Calculated properties

With SCAN0, we obtain for the point defect In$_{\mathrm{Fe}}$ in lithium lanthanum iron oxide (LiLa$_2$FeO$_6$) (R-3) (sublattice concentration 1/4) (remark: not the ground state; doubtful) a calculated widest DOS gap near the Fermi level E$_F$ of 1.542 eV.